MgAl2B6, (10-10) film, about 14 Å thick ({11-20} on the underlying hexagonal axes), with Ga for the outermost Al / HSE06 / calculated band gap: 0.00 eV
KLiNb2O6 (R3, No. 146) / mBEEF (remark: doubtful) / calculated band gap: 3.40 eV
inverse trirutile Cr2TeO6(001), d_slab = 13.7 Å / HSE06 (remark: doubtful: the cell's symmetry or starting geometry may have kept it from a lower structure) / calculated band gap: 2.64 eV
Zr5C2N3 (I4/mmm), (110) surface, 4.6 Å film / HSE06 / calculated band gap: 0.00 eV
Nb12SeS3 (Fm-3) / HSE06 / calculated band gap: 0.00 eV
BaCa3Mg4P4H4 (I4mm, No. 107) / HSE03 / calculated band gap: 1.63 eV
PbHgSe2 (P3m1, No. 156) / HSE06 / calculated band gap: 1.06 eV
MgCd2Zn2Se5 (R3m, No. 160) / HSE06 / calculated band gap: 1.83 eV
BiSeBr (P3m1, No. 156), nanosheet, 4 layers thick / rVV10 / calculated band gap: 0.36 eV [experiment: bulk BiSeBr (Pnma): optical gap = 1.5 eV (light polarised E parallel to c)]
CaBi2O4(110) (Fdd2, No. 43), d_slab = 8.2 Å / HSE06 / calculated band gap: 2.66 eV
Mn2GeBr6 (C2/m, No. 12), nanosheet, 2 layers thick / r2SCAN+rVV10 / calculated band gap: 2.65 eV
Ir2Ni, (001) film, about 12 Å thick ({110} on the underlying cubic axes), with Rh for the outermost Ir / rev-vdW-DF2 / calculated band gap: 0.00 eV
MnFeB2(010) (Amm2, No. 38), d_slab = 8.7 Å / HISS / calculated band gap: 0.00 eV
SrZnGa2 (Cmcm, No. 63) / HSE06 / calculated band gap: 0.00 eV
SnGe4C(100) (I-4m2, No. 119), H-terminated 3.8 Å slab / HISS / calculated band gap: 1.04 eV
V2ZnN (P6_3/mmc, No. 194) / HISS / calculated band gap: 0.00 eV